{"formula": "H2/IrSi(011) (b < a < c setting, Si-terminated) with 15.3 Si/nm² preadsorbed", "case": "slab area 1.57 × 10⁻¹⁴ cm² per cell", "xc": "RPBE//rev-vdW-DF2", "remark": "the same calculation in rev-vdW-DF2 missed its lab check on clean surfaces; a stray imaginary mode, so a lower structure may lie near; the layer is metastable", "energy of adsorption (negative = exothermic) [eV]": 0.03, "adsorption energy penalty vs. the clean surface (positive = weaker binding) [eV]": 0.01}